1. non-crystalline In–Ga–Zn oxide with [In]:[Ga]:[Zn] = 4:2:3, In atom (bonded to 5 O at 2.02 to 2.61 Å), no defects, quench #2: r²SCAN with semicore states (remark: such values missed their lab check, which had only other elements; a learned potential made the glass) quadrupole coupling C_Q of ¹¹⁵In 219 MHz